compound; space group; case; theory; result
chalcopyrite CuAlS2; I-42d; bands: hse06, direction: fastest, kelvin: 300, field: 100, length: 50; ensemble Monte Carlo (on r2SCAN's valleys corrected by HSE06); longitudinal electron mobility (∥ E, Monte Carlo) 560 cm²/Vs
4H-gallium phosphide; -; bands: hse06, direction: fastest, kelvin: 300, field: 100, length: 50; ensemble Monte Carlo (on r2SCAN's valleys corrected by HSE06); longitudinal electron mobility (∥ E, Monte Carlo) 390 cm²/Vs
ScBiO₄; P4̄2₁m, No. 113; bands: hse06, direction: fastest, kelvin: 300, field: 300, length: 50; ensemble Monte Carlo (on r2SCAN's valleys corrected by HSE06); longitudinal electron mobility (∥ E, Monte Carlo) 220 cm²/Vs
BiLuO₄; Cmmm, No. 65; bands: hse06, direction: fastest, kelvin: 300, field: 300, length: 50; ensemble Monte Carlo (on r2SCAN's valleys corrected by HSE06); longitudinal electron mobility (∥ E, Monte Carlo) 420 cm²/Vs
BeZnS₂; Pmn2₁, No. 31; bands: hse06, direction: fastest, kelvin: 300, field: 100, length: 50; ensemble Monte Carlo (on r2SCAN's valleys corrected by HSE06); longitudinal electron mobility (∥ E, Monte Carlo) 320 cm²/Vs
Ga₂Se₅; Pnn2, No. 34; bands: hse06, direction: fastest, kelvin: 300, field: 100, length: 50; ensemble Monte Carlo (on r2SCAN's valleys corrected by HSE06); longitudinal electron mobility (∥ E, Monte Carlo) 84 cm²/Vs
BeAg₂SiTe₄; I4̄, No. 82; bands: hse06, direction: fastest, kelvin: 300, field: 100, length: 50; ensemble Monte Carlo (on r2SCAN's valleys corrected by HSE06); longitudinal electron mobility (∥ E, Monte Carlo) 370 cm²/Vs
AlInP₂; Pmn2₁, No. 31; bands: hse06, direction: fastest, kelvin: 300, field: 100, length: 50; ensemble Monte Carlo (on r2SCAN's valleys corrected by HSE06); longitudinal electron mobility (∥ E, Monte Carlo) 280 cm²/Vs
In₂CuLiTe₄; I4̄, No. 82; bands: hse06, direction: fastest, kelvin: 300, field: 100, length: 50; ensemble Monte Carlo (on r2SCAN's valleys corrected by HSE06); longitudinal electron mobility (∥ E, Monte Carlo) 1200 cm²/Vs
MgCa₂Te₃; P2/m, No. 10; -; ensemble Monte Carlo (on r2SCAN's valleys corrected by HSE06); "longitudinal electron mobility (∥ E, Monte Carlo) 98 cm²/Vs; average electron energy at 100 kV/cm 0.091 eV; average electron transit velocity for the first 50 nm traveled in a 100 kV/cm field 0.74 10⁷ cm/s; v_drift (electrons, F = 100 kV/cm) 0.79 10⁷ cm/s"